DFT results

Compound	Space group	Case	Theory	Result	measured
Na6Nb3SbO4(PO4)6	P1	-	BEEF-vdW	density 3.33 g/cm³	-
alpha-ZrSi	Pnma	-	r²SCAN	density 5.61 g/cm³; energy above competing phases -102 meV/atom; cohesive energy 6.16 eV/atom; states at Fermi level 0.22 per eV per atom	density 5.56 g/cm³ (B27 orthorhombic)
beryllium imide	P4/nmm	-	optB86b-vdW	density 1.85 g/cm³; energy above competing phases -3 meV/atom	-
RhCsS2	R-3m	-	r²SCAN	density 5.55 g/cm³; energy above competing phases 17 meV/atom; cohesive energy 3.88 eV/atom	-
CaMg2Au	Cmcm	-	r²SCAN	density 4.96 g/cm³; energy above competing phases -8 meV/atom; cohesive energy 2.76 eV/atom; states at Fermi level 0.45 per eV per atom	-
SnHgBi2F5	P-1	NSP calculation	r²SCAN	density 7.44 g/cm³; cohesive energy 3.28 eV/atom	-
Ti2O3F2·4H2O	C2/m	-	r2SCAN+rVV10	density 2.33 g/cm³; cohesive energy 4.58 eV/atom	-
PbLi6Si	P4/mmm	-	r²SCAN	density 3.49 g/cm³; energy above competing phases 40 meV/atom; cohesive energy 2.42 eV/atom; states at Fermi level 0.32 per eV per atom	-